Formula, Space group, System, Method, Remark, Result, expt.
CuO, P42/mmc, temperature: 300, Boltzmann equation in r²SCAN+U, -, "mean width of the phonons, as a share of their frequency, at 300 K by the Boltzmann equation in r2SCAN+U 0.80 %; share of the lattice thermal conductivity that is tunnelling between modes at 300 K by the Boltzmann equation in r2SCAN+U 0.61 %", -
W₃O₈, P2₁, -, r²SCAN+U, -, energy of formation -2.1 eV/atom, W3O8 (monoclinic): formation enthalpy = -2274 kJ/mol (298 K)
CoBO₃(0001) surface, P3̄1c, no spin, r²SCAN, may be polar, surface energy 1.9 J/m2, -
Rb3NbO4, Pnma, no spin, r²SCAN+U, -, density 3.96 g/cm³, -
KSiH3, P21/m, -, r²SCAN, -, net moment 0.0 μB/atom, -
BeAg₂GeS₄, I4̄, -, r²SCAN, -, "electrons' distance to the next band at their edge 0.97 eV; holes' least distance to the next band, among the states near their edge 0.25 eV; hole mass in the lightest direction 1.30 mₑ; hole mass in the heaviest direction 1.86 mₑ; distance from the holes' edge to the other spin's 0.00 eV; holes' distance to the next band at their edge 0.30 eV", -
Hf4N5, I4/m, (001) surface, r²SCAN, -, work function 2.8 eV, -
BiBaO₂Br, Pnma, -, r²SCAN+rVV10, -, computed least direct gap 4.06 eV, -
Sn₂CdMgP₄(121) surface, I4̄, -, r²SCAN+rVV10, -, surface energy 0.9 J/m2, -
Ru₃Zr₂SbAs, R3m, -, revTPSS, -, energy of formation -0.6 eV/atom, -
In₃LaS₆, P2₁/m, -, r²SCAN's bands fitted to HSE06's (with spin-orbit coupling), -, "band gap of the bands used, in HSE06 with spin-orbit coupling 1.96 eV", -
NbHf₂C₃, P3̄m1, -, r²SCAN with the coupling to phonons, -, Sommerfeld coefficient γ in r2SCAN 5.42 mJ/(mol K²), -
Nb₂Zr₃Si₃O, P6₃/mcm, -, r²SCAN, -, density 6.56 g/cm³; energy above competing phases -7 meV/atom; states at Fermi level 0.40 per eV per atom, -
Sn₃GeS₄, R3, -, r²SCANh, -, energy of formation -0.4 eV/atom, -
Zn₂HgSb₃, P2₁/c, -, r²SCAN, -, computed band gap 0.0 eV, -
Ni₂O₃, P2/m, -, r²SCAN+U, -, shear modulus 69 GPa; Young's modulus 170 GPa, -
Mg₄P₆N₁₂Te, P1, -, r²SCAN, -, volume 13 Å³/atom, -
Sr3AgHBrF3, Imm2, -, r²SCAN, -, "holes' least distance to the next band, among the states near their edge 2.81 eV; distance from the holes' edge to the other spin's 0.00 eV", -
BeSrI₄, Pnna, -, Boltzmann equation in r²SCAN+rVV10, -, "share of the lattice thermal conductivity that is tunnelling between modes at 300 K by the Boltzmann equation in r2SCAN 21.05 %; ratio of the best direction's lattice thermal conductivity to the worst's at 300 K by the Boltzmann equation in r2SCAN 1.66; lattice thermal conductivity in its worst direction at 300 K by the Boltzmann equation in r2SCAN 0.46 W/(m K); mean width of the phonons, as a share of their frequency, at 300 K by the Boltzmann equation in r2SCAN 3.18 %; mean lattice thermal conductivity in r2SCAN with dispersion forces at 300 K 0.63 W/(m K)", -
Mg3W3Si4O10S6F2, P-1, -, r²SCAN, -, electronic permittivity by r2SCAN 5.37, -
Ti₃HfB₄C₂, R3m, -, r²SCAN, -, phonon-limited resistivity at 300 K along the best direction in r2SCAN 6.65 μΩ cm; ratio of the highest to the lowest resistivity by direction in r2SCAN 1.06; phonon-limited resistivity at 77 K by Ziman's formula in r2SCAN 0.27 μΩ cm; rise of the phonon-limited resistivity with temperature at 300 K in r2SCAN 0.548 % per K; Drude lifetime of the electrons at 300 K 46.3 fs; plasma energy in r2SCAN 3.90 eV, -
NaK₂SbSe₂S₂, Fmm2, -, r²SCAN+rVV10, -, "lowest optical vibration at Γ 63 cm⁻¹; highest vibration at Γ, with the longitudinal shift 377 cm⁻¹; mean frequency of the polar vibrations 109 cm⁻¹", -
SnGaBaCsTe₄, P2₁/c, -, HSE06, -, computed least direct gap 2.34 eV, -
Ni3N, P6322, -, "r²SCAN, with independent particles", -, film's extinction coefficient k at 193 nm 1.36; film's refractive index n at 193 nm 1.17, -